Calculated properties

Crystal  Space group  System  Functional  Result
Y₅Cu₂Bi  I4/mcm  -  DFT (r2SCAN)  shear modulus μ 22 GPa; elastic modulus 58 GPa
Zr₄C₃  C2/m  -  DFT (r2SCAN)  shear modulus μ 128 GPa; elastic modulus 309 GPa
In8GeSi7O28  Cm  -  r2SCANh  cell volume per atom 12.0 Å³ per atom
Pt₃₉Ag₂₆F  R3  spin-unpolarized  DFT (r2SCAN)  heat of formation -0.03 eV per atom
ScNiSi  Pnma  face: (0 1 0)  DFT (r2SCAN)  surface energy of the most stable (010) termination 2.02 J m⁻²
hexagonal Al₄SiC₄  -  -  DFT (r2SCAN)  shear modulus μ 136 GPa; elastic modulus 325 GPa
Y₄CdS₂  Cmcm  -  DFT (PBEsol)  mean surface energy of the equilibrium morphology 1.022 J m⁻²; area fraction of the dominant facet family in the Wulff shape 51 %; degree of flatness of the equilibrium particle shape 1.04; degree of elongation of the equilibrium particle shape 1.09; sphericity of the equilibrium crystal shape 0.90; formation energy at a particle size of 5 nm -1.156 eV per atom
Ag₂CuCoO₄  P2/m  -  r2SCAN+U  computed lowest direct bandgap 0.44 eV
PrMoN2  Pnma  -  DFT (r2SCAN)  theoretical density 8.16 g/cm3; formation energy with respect to competing phases 28 meV/atom; DOS(EF) 0.09 per eV per atom
Nb₃TeBr₃Cl₄  P3m1  -  r2SCAN+rVV10  heat of formation -1.33 eV per atom
Er₂Co₂Sn  Cmmm  -  DFT (r2SCAN)  bulk modulus 86 GPa
V₆AlSn  Pm3̄  -  DFT (r2SCAN)  theoretical density 6.22 g/cm3; formation energy with respect to competing phases 59 meV/atom; cohesive energy 4.51 eV per atom; DOS(EF) 0.81 per eV per atom